Calculations on Ir migration by the vacancy mechanism in Ti5Si3 (P63/mcm) (on Ti's site, paired with a vacancy of Ti) with r²SCAN (remark: not checked against measurements) yield an Eb(solute–vacancy), with Eb > 0 for attraction of 0.30 eV.

With r2SCAN on HSE06 geometries, we obtain for a Mg–C defect pair (Mg_Si–C_Si) in beta-Si3N4 (charge -1, spin 1/2, about C1 symmetry, nucleus: N with 2 Si at 1.68 Å and 1 Mg at 1.97 Å, 2.59 Å from the atom with the most spin) a CQ(¹⁴N) of -1.97 MHz and an atomic spin population (Voronoi partitioning) of 0.256 electrons.

Calculations on the reaction SiH2Cl2* → SiH2Cl* + Cl* on Ni/Si-terminated NiSi(111) precovered with 1.3 iPr-amd per nm² (1.54 nm² cell, iPr-amd: N,N'-diisopropylacetamidinate) with harmonic transition-state theory on optB88-vdW//rev-vdW-DF2 (remark: the same calculation in rev-vdW-DF2 missed its lab check on clean surfaces' barriers) yield a log10(kf/s⁻¹) at 200 °C of 5.7, a log10(kf/s⁻¹) at 300 °C of 6.7, a log10(kf/s⁻¹) at 400 °C of 7.5, a common logarithm of the rate constant of the back reaction in s⁻¹ per site, at 300 °C and unit coverages of -2.5 and a log10 γ (reaction probability per gas-phase collision with the surface, no blocking by the layer, 300 °C) of -3.5.

Calculations on an H atom (neighbours In at 1.92 Å (which has 5 O), In at 1.95 Å (4 O); nearest O at 2.67 and 2.70 Å) at an O vacancy holding one H (charge -1; as H on metal; the missing O was bonded to 3 In; nearest metals In at 1.7 Å, In at 1.9 Å, In at 2.2 Å, In at 3.3 Å and In at 3.7 Å) in amorphous oxide of In and Zn in the atomic ratio 2:1 with r²SCAN (remark: such values missed their lab check, which had only other elements; a learned potential made the glass; it may ionize in a larger cell; metals trap two of the electrons, and in HSE06 such forms are almost never as stable as charge +1) yield a ²H quadrupole coupling C_Q (eQV_zz/h) of -0.032 MHz and an EFG tensor asymmetry of 0.86.

Calculations on the TiSi(210) surface reaction SiHI2* → SiHI* + I* (Si-terminated slab, cell edges b < c < a) with optB88-vdW//rev-vdW-DF2 (remark: the same calculation in rev-vdW-DF2 missed its lab check; a bond is so stretched that an adsorbate may be little more than its pieces; no saddle, as the path falls straight to the products) yield an E_max(proposed path) − E(adsorbed reactant) of 0.06 eV.

Calculations on the reaction Ru(C6H6)(chd)* → Ru(chd)* + C6H6* on Ru(10-15) precovered with 5.9 O per nm² (1.69 nm² cell, chd: 1,3-cyclohexadiene) with optB88-vdW//rev-vdW-DF2 (remark: the same calculation in rev-vdW-DF2 missed its lab check on clean surfaces' barriers; the layer rearranges into a higher form than its reference, and a lower one may exist; an adsorbate's ring lies on the surface, and has nearly left its metal; the search may have missed a lower arrangement of the layer) yield an Ea from the adsorbed reactant of 0.23 eV.

Calculations on polar orthorhombic (Pca21) HfO2 with La on 6.25% of the cation sites and compensating vacancies on 1.56% of the O sites ((001) film at +3% biaxial strain, one quasi-random Hf30La2O63 cell, uniform polarization reversal with oxygen crossing the cation planes, through Pbcm) with r2SCAN+rVV10 (remark: this method missed its lab check; real films switch at far lower fields) yield a forward intrinsic coercive field (maximum-slope estimate from the switching path) of 16.4 MV/cm and a theoretical intrinsic coercivity from the steepest slope of the polarization-reversal path, backward of 16.2 MV/cm.

Calculations on wurtzite AlN with Sr on 12.5% of the cation sites and Sn on 12.5% of the cation sites (stress-free, one quasi-random Al36Sr6Sn6N48 cell, uniform polarization reversal through the layered hexagonal structure) with r2SCAN+rVV10 yield a volume per cation site at the transition state of 22.96 Å3, an axial ratio c/a at the transition state of 1.242 and a computed band gap (at the transition state) of 1.76 eV.

Calculations on the reaction HI* → H* + I* on Rh(111) precovered with 3.0 PF3 per nm² (1.01 nm² cell) with harmonic transition-state theory on rev-vdW-DF2 (remark: this method missed its lab check on clean surfaces' barriers; the saddle is mainly another motion than the bond's breaking) yield a log10(kf/s⁻¹) at 200 °C of 12.6, a log10(kf/s⁻¹) at 300 °C of 12.7, a log10(kf/s⁻¹) at 400 °C of 12.8 and a common logarithm of the rate constant of the back reaction in s⁻¹ per site, at 300 °C and unit coverages of -2.8.

Calculations on the Al(CH3)3Cl* + Cu* → Al(CH3)2Cl* + Cu(CH3)* step on Al/Cu-terminated θ-phase CuAl2(101) with r2SCAN+rVV10//rev-vdW-DF2 (remark: the same calculation in rev-vdW-DF2 missed its lab check; the barrier may be too low, as DFT didn't follow the whole path; a lower minimum lies just before the saddle) yield a ΔE‡ from the separately adsorbed reactants of 0.40 eV.

Calculations on Nb6 cluster adsorbed on the clean (-111) surface of monoclinic HfO2 (unreacted with the surface) with rev-vdW-DF2 (remark: the same calculation in r2SCAN+rVV10 missed its lab check; the flat form isn't level) yield an energy of the non-flat (heaped or upright) geometry referenced to the flat-lying geometry of -0.98 eV.

Calculations on an O atom (of a hydroxyl; neighbours Zn at 2.23 Å (which has 5 O), Ga at 2.32 Å (5 O), In at 2.39 Å (6 O), In at 2.45 Å (6 O); H at 0.971 Å; 0.97 Å from the defect) at an O vacancy holding two H (charge +2; as one H on metal and a hydroxyl; the missing O was bonded to 1 In and 2 Ga; nearest metals Ga at 1.9 Å, In at 2.1 Å, Ga at 2.5 Å, In at 3.1 Å and Ga at 3.5 Å) in In-Ga-Zn oxide (amorphous, 2:3:1 metal atomic ratio) with LAK ΔSCF on r2SCAN geometries (remark: a learned potential made the glass; without the cell's charged background, about 0.2 eV higher per unit of positive charge) yield a core-electron binding energy shift ΔCEBE of O 1s from the O mean in the defect-free film of 1.48 eV.